Q: What does r2SCAN on HSE06 geometries give for a cadmium dopant on a gallium site neighboring a cadmium dopant on a gallium site (Cd_Ga–Cd_Ga) in wurtzite gallium nitride (charge +1, spin 3/2, about C1 symmetry, nucleus: Ga with 4 N at 1.94 Å, 5.18 Å from the atom with the most spin) (remark: the isotropic part lacks core polarization; in a test radical the isotropic part was over 25% off the all-electron value)?
A: The isotropic ⁶⁹Ga hyperfine coupling a is -21.5 MHz and the axial ⁶⁹Ga hyperfine coupling b (A∥ = a + 2b) is 0.41 MHz.